Formula  Space group  Case  Method  Result
caesium bromide  Fm$\bar{3}$m, no. 225  lattice parameters set to CsCl values  r²SCAN  mean nearest-neighbour distance 3.501 angstrom; average of the 6 shortest interatomic distances from the Br site 3.501 angstrom
NbNi9Al2  P4/mmm  +1.5% uniaxial strain along [100], other dimensions held  GGA-PBEsol  mean nearest-neighbour distance 2.495 angstrom; minimum first-shell distance around Nb 2.538 angstrom; maximum first-shell bond length around niobium 2.555 angstrom